DFT results

| compound | symmetry | method | energy of formation [eV per atom] |
|---|---|---|---|
| Na4US5 | I4/m | r2SCAN | -1.45 |
| KLiRuBr6 | P312 | r2SCAN+rVV10 | -0.99 |
| Gd3Ir | Pnma | r2SCAN | -0.54 |
| AgMoBr6 | R-3 | r2SCAN+U+rVV10 | -0.47 |
| LaCuHf2N4 | Cmcm | r2SCAN | -1.51 |
| LiHf2S4 | C2/m | r2SCAN | -1.77 |
| PtCrPaO6 | P-31c | r2SCAN | -2.24 |
| Cr2NiRh6 | Fmmm | r2SCAN | -0.07 |
| BaAgSbSe3 | C2/c | r2SCAN+rVV10 | -0.98 |
| TmPdSn | Pnma | r2SCAN | -0.96 |
| PtAu6Zn | I4/mmm | r2SCAN | -0.09 |
| Mg2ZnGa2 | Amm2 | r2SCAN | -0.10 |
| C24H12Br2O6 | P-1 | r2SCAN+rVV10 | -0.07 |
| Nb4SnB2P | P-6m2 | r2SCAN | -0.72 |
| LiScSeS | R3m | r2SCAN | -1.92 |
| CeRhAs | Pnma | r2SCAN | -1.25 |
| Na3Pt9B5 | Cmcm | r2SCAN | -0.48 |
| Ca2Ni3AlAs4 | P-4m2 | r2SCAN | -0.69 |
| Cu12Al3Ge | P4/mmm | r2SCAN | -0.13 |
| Pb2PtNpO6 | C2/m | r2SCAN | -1.83 |
| C7H12Cl3NO4S | P-1 | r2SCAN+rVV10 | -0.47 |
| HfZrGa2 | I-4m2 | r2SCAN | -0.66 |
| LaNiAsN | P4/nmm | r2SCAN | -1.02 |
| Ba6IrAgAu2 | R3 | r2SCAN | -0.43 |
| CaCu6Zn6 | Immm | r2SCAN | -0.15 |
| CsCePdS3 | P21/m | r2SCAN+rVV10 | -1.50 |
| V3Mo2B6 | Cmmm | r2SCAN | -0.73 |
| DyPaMoO6 | P4_2nm | r2SCAN | -3.20 |
| KCuPaSe4 | P21/m | r2SCAN+rVV10 | -1.21 |
| CsHoSiS4 | P2_12_12_1 | r2SCAN+rVV10 | -1.69 |
| Sr2BeHfS5 | Cmc2_1 | r2SCAN | -1.94 |
| KBa2O | Cmme | r2SCAN+rVV10 | -1.39 |